Computed values

According to HSE06 hybrid DFT, W on Hf's site next to interstitial H in monoclinic HfO2 (space group P21/c) (charge 0, spin 1/2, about C1 symmetry, nucleus: Hf with 7 O at 2.04 to 2.25 Å, 3.31 Å from the atom with the most spin) (remark: hardly checked against measurements for such a metal; the isotropic part lacks core polarization) has an isotropic component of the ¹⁷⁷Hf hyperfine tensor of 7.05 MHz and a ¹⁷⁷Hf dipolar HFC A_dip (A∥ = A_iso + 2A_dip) of 0.35 MHz.